PET-MAD-S 1.6 (machine-learned potential) gives monoclinic Ag$_5$Ti$_2$F$_{13}$ (space group C2/m) a ΔE$_f$ of -2.4 eV atom⁻¹.
PBE gives trigonal MgZnSe$_2$ (space group P3m1) ((0001)-plane biaxial strain: +1.6%) a computed minimum direct energy gap of 1.424 eV.